Calculated properties

Crystal; Space group; Case; Functional; Result
Mg2AlGa3O8; R-3m; -; r2SCAN; "harmonic average of the effective mass of holes over crystal directions 1.425 m₀; G_VRH 90.69 GPa; modulus of elasticity (Hill average) 234.9 GPa; energy of mixing ΔE_mix (reference states: MgAl2O4 and MgGa2O4, both in space group Fd-3m) 6.284 meV/atom; isotropic Poisson ratio (VRH) 0.295; longitudinal wave velocity of the polycrystalline aggregate 8.044 km/s"
Sc4Y3N7; R-3m; Sc_{Y}^{0} defect (site 2 of 2), 42-atom cell; r2SCAN+D3(BJ); "calculated largest energy gap near the Fermi level 0.348 eV; calculated energy separation between the highest filled and lowest empty states 0.348 eV"